Computed values

crystal  case  functional  remark  log10 of the ratio of reaction rate to collision rate at 100 °C in the high-pressure limit  log10 of the ratio of reaction rate to collision rate at 200 °C in the high-pressure limit  log10 of the ratio of reaction rate to collision rate at 300 °C in the high-pressure limit  log10 of the ratio of reaction rate to collision rate at 400 °C in the high-pressure limit
gas-phase oxidative addition Ru(COD)(CO)2 + CH3OH → RuH(CH3O)(COD)(CO)2  cod: 1,5-cyclooctadiene  transition-state theory with Eckart tunneling on ωB97M-V//ωB97X-D3(BJ)  this method missed its lab check on rates; may be far slower at low pressure  -14.0  -12.5  -11.4  -10.6